Si (silicon) (space group Fd-3m, #227), ordered alloy with Sn substituting for 1 of 32 Si atoms, neutral Si31Sn cell of symmetry I-43m, in tension along [111], other stresses relaxed by r2SCAN -> length of the most stretched Si–Si bond at 12.5% tensile strain 2.646 Å, length of the most stretched Si–Si bond at 15% tensile strain 2.728 Å, length of the most stretched Si–Si bond at 17.5% tensile strain 2.824 Å, length of the most stretched Si–Si bond at 20% tensile strain 2.930 Å, length of the most stretched Si–Si bond at 22.5% tensile strain 3.878 Å